compound  symmetry  case  method  E$_{vac}$ − E$_F$ [eV]
Ti$_6$MoCo$_5$ (010)  Cmmm, No. 65  12.5 Å thick layer  r²SCAN  4.36
Hf$_2$GaN (11$\bar{2}$0)  R$\bar{3}$m, No. 166  7.9 Å thick layer  HSE  3.45
Hf2TiNi  P4/mmm  (110) surface, 4.4 Å film  SG4  3.81
NiCu$_2$Al$_2$  -  film with its surfaces parallel to the (010) planes, ~7 Å slab cut parallel to {001} of the tetragonal parent structure, with Sn occupying the outermost Al sites  LDA  4.63